ωB97M-V//ωB97X-D3(BJ) gives gaseous GeF2(NH2) (name: amidodifluorogermanium) a Ge(4s) character of the hole left by vertical ionisation of 30 %, a N(2p) character of the hole left by vertical ionisation of 25 %, a Ge(4p) character of the hole left by vertical ionisation of 23 %, a F(2p) character of the hole left by vertical ionisation of 16 %, a residual weight of the vertically ionized orbital after projecting out the occupied free-atom shells of 5 % and a hole-orbital RMS radius (vertical ionisation) of 1.7 Å.